Computed values

We ran MS1 on Mg$_6$TiO$_8$ [Fm$\bar{3}$m] (uniaxial strain ε = -1% along [001]) (remark: doubtful) and found that its conduction-band effective mass is 3.06 m_e.
We ran DFT-PBEsol on Y$_2$C$_3$N$_6$ [C2/m] (uniaxial strain ε = -1% along [010]) and found that its conduction-band effective mass is 0.78 m_e.
When C$_8$H$_{12}$S$_4$ [P$\bar{1}$] is calculated with r2SCAN+D4 (remark: doubtful), the conduction-band effective mass is 2.59 m_e.
When C$_7$H$_5$NO$_5$ [P$\bar{1}$] ((001)-plane biaxial strain: +1.5%) is calculated with r2SCAN+D3(BJ) (remark: doubtful), the conduction-band effective mass is 3.61 m_e.
When C$_7$H$_7$NO$_2$S$_4$ [P2$_1$/c] (at 1 GPa) is calculated with MGGAC, the conduction-band effective mass is 3.07 m_e.
We ran DFT-HSE06 on In3Al3P2As4 [P3m1] and found that its conduction-band effective mass is 0.10 m_e.
We ran vdW-DF-cx on NaLi$_2$Rh$_3$S$_6$ [R$\bar{3}$] (uniaxial strain ε = +1.6% along [0001]) (remark: doubtful) and found that its conduction-band effective mass is 0.39 m_e.
We ran AM05 on In3Al3P4As2 [P3m1] (+3% biaxial strain in the (0001) plane) and found that its conduction-band effective mass is 0.08 m_e.
We ran rVV10 on C32H30O8S2 [P-1] (at 1 GPa) (remark: doubtful: the k-points may have missed a band edge, or a crossing of bands) and found that its conduction-band effective mass is 4.04 m_e.
We ran r2SCAN+D3(BJ) on He [Fm-3m] (at 4.5 GPa) and found that its conduction-band effective mass is 0.83 m_e.
When Lu8O8H7F [R3m] (at 5 GPa) is calculated with DFT-HSE06, the conduction-band effective mass is 0.84 m_e.
When MgIn$_2$Se$_2$S$_2$ [C2] is calculated with DFT-PBEsol, the conduction-band effective mass is 0.16 m_e.
We ran DFT-r2SCAN on La$_2$ScInO$_6$ [P2$_1$/c] (at 9 GPa) (remark: doubtful) and found that its conduction-band effective mass is 1.97 m_e.
We ran DFT-PBEsol on BaZrS$_4$ [C2/c] (lattice fixed to that of BaTiS$_4$) (remark: doubtful) and found that its conduction-band effective mass is 1.28 m_e.
When Pb2HgSSe2 [Cmc21] is calculated with DFT-HSE06, the conduction-band effective mass is 0.25 m_e.
When Hg$_2$Mg$_4$SeTe$_5$ [P3m1] is calculated with BEEF-vdW (remark: doubtful: the gap is so narrow that the bands may be inverted), the conduction-band effective mass is 0.05 m_e.
We ran DFT-HSE06 on LiN3 [R-3m] and found that its conduction-band effective mass is 1.55 m_e.
We ran r2SCAN+D4+SOC on C$_{13}$H$_{10}$N$_4$Te$_5$ [C2] ((010)-plane biaxial strain: +0.75%) (remark: doubtful) and found that its conduction-band effective mass is 2.86 m_e.
We ran r2SCAN+D3(BJ) on Ba2Ag2S2Se [C2/m] and found that its conduction-band effective mass is 0.31 m_e.
We ran DFT-PBEsol on Cd$_6$S$_5$Te [R3] (uniaxial strain ε = -0.5% along [1$\bar{1}$00]) and found that its conduction-band effective mass is 0.10 m_e.
When SrCF [C2/m] ((001)-plane biaxial strain: -4.5%) is calculated with DFT-HSE06, the conduction-band effective mass is 0.84 m_e.
We ran PBEsol+D3 on In$_3$Ga$_2$AlP$_6$ [Pm] (sheared by +4.5% between the [010] and [100] axes) and found that its conduction-band effective mass is 0.10 m_e.
When CdHgZn2S4 [Aem2] is calculated with DFT-r2SCAN, the conduction-band effective mass is 0.15 m_e.
When C$_6$Cl$_4$S$_4$ [P2$_1$/c] (uniaxial strain ε = +2.4% along [001]) is calculated with rVV10, the conduction-band effective mass is 1.42 m_e.
When SrBiO3 [P21/c] (+3% biaxial strain in the (010) plane) is calculated with optB88-vdW, the conduction-band effective mass is 0.40 m_e.
We ran rSCAN on RbCuF6 [R-3m] (on the lattice of RbAgF6) (remark: doubtful) and found that its conduction-band effective mass is 4.43 m_e.
We ran DFT-PBEsol on Ag$_2$CdSiS$_2$Se$_2$ [C2] and found that its conduction-band effective mass is 0.12 m_e.
When TlNiScF$_6$ [P312] is calculated with DFT-HSE06, the conduction-band effective mass is 3.33 m_e.
We ran HSE06+D3 on C$_4$Cl$_3$CoO$_4$Pb [R3] and found that its conduction-band effective mass is 2.64 m_e.
We ran r2SCAN+D3(BJ) on Zr2PtS4Se2 [Cm] (remark: doubtful) and found that its conduction-band effective mass is 0.67 m_e.
We ran HSE06+D3 on Ba$_2$SOCl$_2$ [C2] (lattice fixed to that of Ca$_2$SOCl$_2$) and found that its conduction-band effective mass is 0.84 m_e.
When Ga3AuO6 [P-1] is calculated with DFT-r2SCAN, the conduction-band effective mass is 1.44 m_e.